Simulation summary

tetragonal As₂NdNi₂ (I4/mmm), face: (0 0 1) by r²SCAN, with faces that a learned potential relaxed and DFT didn't => nanoparticle formation energy ΔEf at a size of 5 nm, using slab models relaxed only with a machine-learned interatomic potential -0.709 eV atom⁻¹
orthorhombic Mg₂NdNi (Cmcm) by r²SCAN, with faces that a learned potential relaxed and DFT didn't => nanoparticle formation energy ΔEf at a size of 5 nm, using slab models relaxed only with a machine-learned interatomic potential -0.010 eV atom⁻¹
monoclinic copper difluoride by r²SCAN, with faces that a learned potential relaxed and DFT didn't => nanoparticle formation energy ΔEf at a size of 5 nm, using slab models relaxed only with a machine-learned interatomic potential -1.780 eV atom⁻¹
trigonal H₃ISr₂ (P3̄m1), face: (0 0 1) by r²SCAN, with faces that a learned potential relaxed and DFT didn't => nanoparticle formation energy ΔEf at a size of 5 nm, using slab models relaxed only with a machine-learned interatomic potential -0.937 eV atom⁻¹
monoclinic barium aluminum pentafluoride (P2₁) by r²SCAN, with faces that a learned potential relaxed and DFT didn't => nanoparticle formation energy ΔEf at a size of 5 nm, using slab models relaxed only with a machine-learned interatomic potential -4.007 eV atom⁻¹
tetragonal SbYZr (I4/mmm), face: (0 0 1) by r²SCAN+rVV10, with faces that a learned potential relaxed and DFT didn't => nanoparticle formation energy ΔEf at a size of 5 nm, using slab models relaxed only with a machine-learned interatomic potential -0.682 eV atom⁻¹
LuSF (P4/nmm) by r²SCAN, with faces that a learned potential relaxed and DFT didn't => nanoparticle formation energy ΔEf at a size of 5 nm, using slab models relaxed only with a machine-learned interatomic potential -3.116 eV atom⁻¹
Pr4Zn2P2O5 (R-3m), face: (1 0 15) by r²SCAN, with faces that a learned potential relaxed and DFT didn't => nanoparticle formation energy ΔEf at a size of 5 nm, using slab models relaxed only with a machine-learned interatomic potential -2.409 eV atom⁻¹
LaScSb (I4/mmm) by r²SCAN+rVV10, with faces that a learned potential relaxed and DFT didn't => nanoparticle formation energy ΔEf at a size of 5 nm, using slab models relaxed only with a machine-learned interatomic potential -0.798 eV atom⁻¹
rhombohedral S₃TaTeTl₃ (R3m) by r²SCAN+rVV10, with faces that a learned potential relaxed and DFT didn't => nanoparticle formation energy ΔEf at a size of 5 nm, using slab models relaxed only with a machine-learned interatomic potential -0.617 eV atom⁻¹
hexagonal Al₃C₃Sc (P6₃/mmc) by r²SCAN, with faces that a learned potential relaxed and DFT didn't => nanoparticle formation energy ΔEf at a size of 5 nm, using slab models relaxed only with a machine-learned interatomic potential -0.260 eV atom⁻¹
CuSnF6 (P-1) by r²SCAN, with faces that a learned potential relaxed and DFT didn't => nanoparticle formation energy ΔEf at a size of 5 nm, using slab models relaxed only with a machine-learned interatomic potential -2.337 eV atom⁻¹
hexagonal yttrium sulfofluoride (P6₃/mmc), face: (0 0 1) by r²SCAN, with faces that a learned potential relaxed and DFT didn't => nanoparticle formation energy ΔEf at a size of 5 nm, using slab models relaxed only with a machine-learned interatomic potential -3.163 eV atom⁻¹
Ba2Pt2BeI2 (I4/mmm) by r²SCAN, with faces that a learned potential relaxed and DFT didn't => nanoparticle formation energy ΔEf at a size of 5 nm, using slab models relaxed only with a machine-learned interatomic potential -1.148 eV atom⁻¹
trigonal Eu₂O₂S (P3̄m1), face: (0 0 1) by r²SCAN, with faces that a learned potential relaxed and DFT didn't => nanoparticle formation energy ΔEf at a size of 5 nm, using slab models relaxed only with a machine-learned interatomic potential -2.708 eV atom⁻¹
rhombohedral Ba₃ErO₆Rh (R3̄c) by r²SCAN, with faces that a learned potential relaxed and DFT didn't => nanoparticle formation energy ΔEf at a size of 5 nm, using slab models relaxed only with a machine-learned interatomic potential -2.634 eV atom⁻¹
tetragonal Hf₂SSi₂Te (P4mm), face: (0 0 1) by r²SCAN+rVV10, with faces that a learned potential relaxed and DFT didn't => nanoparticle formation energy ΔEf at a size of 5 nm, using slab models relaxed only with a machine-learned interatomic potential -0.862 eV atom⁻¹
hexagonal C₃CaGa (P6/mmm) by r²SCAN, with faces that a learned potential relaxed and DFT didn't => nanoparticle formation energy ΔEf at a size of 5 nm, using slab models relaxed only with a machine-learned interatomic potential -0.128 eV atom⁻¹
tetragonal B₂Rh₅SbY₂ (P4/mbm) by PBEsol, with faces that a learned potential relaxed and DFT didn't => nanoparticle formation energy ΔEf at a size of 5 nm, using slab models relaxed only with a machine-learned interatomic potential -0.600 eV atom⁻¹
tetragonal F₇K₃Mg₂ (I4/mmm) by r²SCAN, with faces that a learned potential relaxed and DFT didn't => nanoparticle formation energy ΔEf at a size of 5 nm, using slab models relaxed only with a machine-learned interatomic potential -3.418 eV atom⁻¹
hexagonal ILa₂Os₂ (P6̄m2), face: (0 0 1) by r²SCAN, with faces that a learned potential relaxed and DFT didn't => nanoparticle formation energy ΔEf at a size of 5 nm, using slab models relaxed only with a machine-learned interatomic potential -0.473 eV atom⁻¹
orthorhombic sodium cuprate(III) (Cmcm), face: (0 1 0) by r²SCAN, with faces that a learned potential relaxed and DFT didn't => nanoparticle formation energy ΔEf at a size of 5 nm, using slab models relaxed only with a machine-learned interatomic potential -1.059 eV atom⁻¹
monoclinic Al₃C₃Mo₄Tb₂ (C2/m) by r²SCAN, with faces that a learned potential relaxed and DFT didn't => nanoparticle formation energy ΔEf at a size of 5 nm, using slab models relaxed only with a machine-learned interatomic potential -0.176 eV atom⁻¹
kyawthuite (BiSbO4) (C2/c) by r²SCAN, with faces that a learned potential relaxed and DFT didn't => nanoparticle formation energy ΔEf at a size of 5 nm, using slab models relaxed only with a machine-learned interatomic potential -1.401 eV atom⁻¹
HoSF (P4/nmm) by r²SCAN, with faces that a learned potential relaxed and DFT didn't => nanoparticle formation energy ΔEf at a size of 5 nm, using slab models relaxed only with a machine-learned interatomic potential -3.246 eV atom⁻¹
orthorhombic BaEr₂O₄ (Pnma) by r²SCAN, with faces that a learned potential relaxed and DFT didn't => nanoparticle formation energy ΔEf at a size of 5 nm, using slab models relaxed only with a machine-learned interatomic potential -3.505 eV atom⁻¹
Ca2CuGaC6 (P-6m2) by r²SCAN, with faces that a learned potential relaxed and DFT didn't => nanoparticle formation energy ΔEf at a size of 5 nm, using slab models relaxed only with a machine-learned interatomic potential -0.058 eV atom⁻¹
tetragonal SSiTi (P4/nmm), face: (0 0 1) by r²SCAN, with faces that a learned potential relaxed and DFT didn't => nanoparticle formation energy ΔEf at a size of 5 nm, using slab models relaxed only with a machine-learned interatomic potential -0.922 eV atom⁻¹
trigonal Au₂CTi₂ (P3̄m1), face: (0 0 1) by r²SCAN, with faces that a learned potential relaxed and DFT didn't => nanoparticle formation energy ΔEf at a size of 5 nm, using slab models relaxed only with a machine-learned interatomic potential -0.439 eV atom⁻¹
BaMgF4 (Cmc21) by r²SCAN, with faces that a learned potential relaxed and DFT didn't => nanoparticle formation energy ΔEf at a size of 5 nm, using slab models relaxed only with a machine-learned interatomic potential -3.937 eV atom⁻¹
tetragonal Eu₂O₂Te (I4/mmm), face: (0 0 1) by r²SCAN, with faces that a learned potential relaxed and DFT didn't => nanoparticle formation energy ΔEf at a size of 5 nm, using slab models relaxed only with a machine-learned interatomic potential -2.538 eV atom⁻¹
NbO2 (I41/a) by r²SCAN, with faces that a learned potential relaxed and DFT didn't => nanoparticle formation energy ΔEf at a size of 5 nm, using slab models relaxed only with a machine-learned interatomic potential -2.652 eV atom⁻¹